First-principles data

Within r2SCAN, monoclinic SbTe<sub>2</sub> in C2/m (with the lattice vectors of AsTe<sub>2</sub>) is found to have a lowest optical phonon frequency at Γ (imaginary shown as negative) of 34.85 cm^-1.